Task: estimate the DFT (r2SCAN) result for a neutral Br-on-Cl antisite in Na6O2BrCl (space group Fm-3m) (40-atom cell).
Answer: average outward displacement of the defect's nearest neighbors 0.022 angstrom and maximum displacement of a host atom from its unrelaxed position 0.022 angstrom

Q: What does DFT-PBE give for a neutral indium vacancy defect in Au3AgIn (space group #156) (simulation box of 30 atoms)?
A: The average outward displacement of the defect's nearest neighbors is -0.050 angstrom and the maximum displacement of a host atom from its unrelaxed position is 0.273 angstrom.

Q: What does DFT-PBEsol give for a neutral tellurium vacancy defect in rock salt lead monotelluride (space group #225) (simulation box of 32 atoms)?
A: The average outward displacement of the defect's nearest neighbors is -0.115 angstrom and the maximum displacement of a host atom from its unrelaxed position is 0.519 angstrom.

Q: What does DFT-PBE give for a neutral zinc vacancy defect (site 4 of 4) in CdZn4S4Se (space group #44) (simulation box of 30 atoms)?
A: The average outward displacement of the defect's nearest neighbors is 0.012 angstrom and the maximum displacement of a host atom from its unrelaxed position is 0.128 angstrom.

Task: estimate the DFT (r2SCAN) result for a neutral antimony-on-arsenic antisite (site 6 of 7) in ordered AlAs0.875Sb0.125 (space group #6) (simulation box of 32 atoms).
Answer: average outward displacement of the defect's nearest neighbors 0.142 angstrom and maximum displacement of a host atom from its unrelaxed position 0.157 angstrom

Q: What does DFT-PBEsol give for a neutral sulfur vacancy defect in In2CS (space group #156) (simulation box of 36 atoms)?
A: The average outward displacement of the defect's nearest neighbors is -0.150 angstrom and the maximum displacement of a host atom from its unrelaxed position is 0.286 angstrom.

Task: estimate the DFT-PBEsol result for a neutral indium vacancy defect (next to 6 As, 1 Ga and 1 In) in In5GaAs6 (space group #38) (simulation box of 24 atoms).
Answer: average outward displacement of the defect's nearest neighbors -0.214 angstrom and maximum displacement of a host atom from its unrelaxed position 0.995 angstrom

Task: estimate the DFT-PBEsol result for a neutral Ga-on-Al antisite (site 1 of 2) in GaAl3N4 (space group P-42m) (under -3% of biaxial strain in the (001) plane, 32-atom cell).
Answer: average outward displacement of the defect's nearest neighbors 0.047 angstrom and maximum displacement of a host atom from its unrelaxed position 0.048 angstrom

Q: What does DFT-PBEsol give for a neutral cadmium-on-tellurium antisite in CdHgSTe (space group #156) (biaxial ε∥ = +0.8%, (0001) plane in the ordered lattice's basis, cell size 36 atoms)?
A: The average outward displacement of the defect's nearest neighbors is 0.070 angstrom and the maximum displacement of a host atom from its unrelaxed position is 0.191 angstrom.

Task: estimate the DFT-PBE result for a neutral manganese-on-palladium antisite in B2 MnPd (simulation box of 32 atoms).
Answer: average outward displacement of the defect's nearest neighbors 0.007 angstrom and maximum displacement of a host atom from its unrelaxed position 0.047 angstrom

Q: What does DFT-PBE give for a neutral copper-on-indium antisite in chalcopyrite copper indium selenide (simulation box of 32 atoms)?
A: The average outward displacement of the defect's nearest neighbors is -0.189 angstrom and the maximum displacement of a host atom from its unrelaxed position is 0.195 angstrom.

Q: What does DFT-PBE give for a neutral tantalum vacancy defect (site 2 of 4) in Ta5NbN6 (space group #8) (simulation box of 24 atoms)?
A: The average outward displacement of the defect's nearest neighbors is 0.111 angstrom and the maximum displacement of a host atom from its unrelaxed position is 0.166 angstrom.